crystal; symmetry; system; method; remark; result
Ni4CoZr; F-43m; -; r2SCAN meta-GGA; -; bulk elastic modulus 194 GPa
Rb2Cs; Fd-3m; -; r2SCAN meta-GGA; -; magnetic moment 0.00 μB per atom
OsRu3GeSi3 (20-1) surface; P21; -; r2SCAN meta-GGA; -; surface energy 2.19 J/m²
ReNb7B8O32; I-42m; -; r2SCANh; -; magnetic moment 0.00 μB per atom
Cu2Ti8Se16I; R3m; -; r2SCAN+rVV10; -; bulk elastic modulus 29 GPa
CaSr3O4 (100) surface; Pm-3m; -; band alignment in G0W0 (on r2SCAN's bands); from the mean of two faces 0.6 eV apart; "G0W0 ionization potential of the most stable surface 5.31 eV; electron affinity from one-shot GW -0.48 eV"
Sr4TaO6; R-3c; -; r2SCAN meta-GGA; -; "largest local moment 0.21 μ_B; saturation magnetisation μ_0M_s 0.00 T; min(E_non-FM) − E_FM -31.7 meV per magnetic atom"
Hg2W8V4Ti; C2/m; -; DFT (PBEsol); -; magnetic moment 0.00 μB per atom
Mg6BiLaO9; P-1; element: O, temperature: 1200, vacancies: 2; PET-MAD corrected by r2SCAN, by classical dynamics; from a line fitted to a curved Arrhenius plot; activation energy for O diffusion with 2% O vacancies from MD with a DFT-corrected potential 0.74 eV
Cu2BaO4; Pnma; -; r2SCAN+rVV10; -; magnetic moment 0.00 μB per atom
monoclinic TiBa2O4; -; -; DFT (PBEsol); -; magnetic moment 0.00 μB per atom
MgAl6As4Se4; I-42m; Be on Al's site; r2SCAN+rVV10, against HSE06's band edges; -; "dopant acceptor level above the VBM 0.51 eV; trap depth of the deepest defect level, relative to the nearest band edge 0.51 eV"
MoBa29O32 (001) surface; Cmmm; on: anion; r2SCAN meta-GGA; -; E_ads(H) on an anion -0.27 eV
CuB2O4; P21/c; -; r2SCAN meta-GGA; -; "⟨γ⟩_Wulff 0.60 J/m²; largest {hkl} Wulff area fraction 26 %; Wulff shape flatness 1.66; elongation of the Wulff polyhedron 1.07; equilibrium crystal shape (ECS) sphericity Ψ 0.88; formation energy of a 5 nm nanoparticle -1.952 eV per atom"
Nb4AlYSr3SiO14; P21; -; r2SCAN meta-GGA; -; atomic volume 13.2 Å³/atom
Co7Sc4Sb4; P-43m; -; r2SCAN meta-GGA; -; atomic volume 15.5 Å³/atom
Cd4Mg3CaGe8N16; P1; -; HSE06+D3; -; computed band gap E_g 3.05 eV
HfGeO4; I41/a; -; r2SCAN+rVV10; -; "ρ_calc 8.50 g/cc; decomposition energy (negative if stable) -21 meV atom⁻¹; cohesive energy 6.59 eV per atom"
Pt3Bi2Te4; P-3m1; -; HSE06 hybrid DFT; -; computed band gap E_g 0.00 eV
Cu4BiAg2O8; P2/c; -; r2SCAN meta-GGA; -; "modulus of rigidity 15 GPa; Young's modulus (Y) 41 GPa"
Ta2SiO7; C2/c; -; derived from the study of a defect (r2SCAN, against HSE06's band edges), and from the study of self-trapping (r2SCAN, with the carrier's self-interaction removed); -; energy change on substituting a proton for a hole -1.83 eV
Sc2C (01-12) surface; P-3m1; -; r2SCAN meta-GGA; -; vacuum work function 3.13 eV
ZrHfSr2O6; P21/c; -; r2SCAN meta-GGA; -; "ρ_calc 6.53 g/cc; decomposition energy (negative if stable) 0 meV atom⁻¹; cohesive energy 6.89 eV per atom"
Sc2CoAs; Pmmn; -; r2SCAN meta-GGA; -; "largest local moment 1.46 μ_B; saturation magnetisation μ_0M_s 0.00 T; absolute value of the spin polarization at E_F 0.00 %; min(E_non-FM) − E_FM -45 meV per magnetic atom"
SnCd2SF4; R-3m; -; r2SCAN meta-GGA; -; "ρ_calc 5.83 g/cc; decomposition energy (negative if stable) 93 meV atom⁻¹; cohesive energy 3.43 eV per atom"
GeSeS; P21/c; -; r2SCAN+D4; -; atomic volume 26.5 Å³/atom
Ga2Fe2S5; P-3m1; -; r2SCAN+rVV10; -; "ρ_calc 4.02 g/cc; decomposition energy (negative if stable) 51 meV atom⁻¹; cohesive energy 4.13 eV per atom"
Cs5RbPtTe2; Pnma; -; r2SCAN+rVV10; -; "ρ_calc 4.88 g/cc; decomposition energy (negative if stable) 19 meV atom⁻¹; cohesive energy 2.62 eV per atom"
CsSi3P2; C2/m; -; r2SCAN+rVV10; -; enthalpy of formation -0.33 eV per atom
Tl2WOS3; Pnma; -; HSE06+D3; -; enthalpy of formation -0.78 eV per atom
CsSeS3; P1; -; r2SCAN+rVV10; -; atomic volume 31.7 Å³/atom
Sr5LaAlHf3Ge2O18; P3; -; HSE06 hybrid DFT; -; computed band gap E_g 6.41 eV